Computed values

| crystal | symmetry | functional | result |
|---|---|---|---|
| CsNaReS4 | P21/m, No. 11 | r2SCAN+rVV10 | atomic volume 27.8 Å³ per atom |
| MnNi4Pd | F-43m | r2SCAN | intensity reflection coefficient at 450 nm 58 %; intensity reflection coefficient at 550 nm 58 %; intensity reflection coefficient at 633 nm 59 %; intensity reflection coefficient at 650 nm 59 % |
| Y2SnS4 | Fd-3m, No. 227 | r2SCAN+rVV10 | Y 4d orbital occupancy per atom 1.7; Sn 5s orbital occupancy per atom 1.9; centre of gravity of the occupied Sn 5s states with respect to the top of the valence band -5.48 eV; Sn 5p orbital occupancy per atom 1.5; S 3p orbital occupancy per atom 4.8; centre of gravity of the occupied S 3p states with respect to the top of the valence band -2.96 eV |
| Y2InP | R-3m | r2SCAN+rVV10 | interband contribution to ε2 at 3 eV 11; interband contribution to ε2 at 5 eV 6.8 |
| NiCu6Zn5 | Immm, No. 71 | r2SCAN | maximum ρλ over the transport axes 10.6 ×10⁻¹⁶ Ω m² |
| Ca2Pt4GeSb3 | P-4m2, No. 115 | r2SCAN | calculated Eg (with SOC) 0.00 eV |
| Sc2CrCo3 | P63/mmc, No. 194 | r2SCAN | size of the Cr NMR quadrupolar coupling CQ 19.1 MHz; highest zero-field quadrupole resonance frequency of the Cr nuclei 9.54 MHz; principal EFG component Vzz at the Co site -1.11 ×10²¹ V/m²; Co-site field-gradient asymmetry parameter 0.75; size of the Co NMR quadrupolar coupling CQ 11.3 MHz; highest zero-field quadrupole resonance frequency of the Co nuclei 2.27 MHz |
| SrLaNi2Sn4 | Amm2, No. 38 | r2SCAN | abs. cross section per particle volume (small sphere in water, 400–700 nm) 16 μm²/μm³; abs. cross section per particle volume (small sphere in water, 700–1350 nm) 8.2 μm²/μm³ |